With HSE06 hybrid DFT, we obtain for LiNi₃O₄ (space group C2/m) a HSE06 BTE mean free path Λ_50 at 50% thermal conductivity accumulation at room temperature of 51.6 nm, a 4-phonon scattering normalised by total scattering for heat-transporting modes at room temperature (phonon Boltzmann equation, HSE06 hybrid DFT) of 10.2 % and a HSE06 gain in phonon thermal conductivity at room temperature on removing isotope scattering of 1.13 %.

With HSE06 hybrid DFT, we obtain for GaZrSe (space group P4/nmm) a HSE06 BTE mean free path Λ_50 at 50% thermal conductivity accumulation at room temperature of 19.6 nm and a 4-phonon scattering normalised by total scattering for heat-transporting modes at room temperature (phonon Boltzmann equation, HSE06 hybrid DFT) of 11.0 %.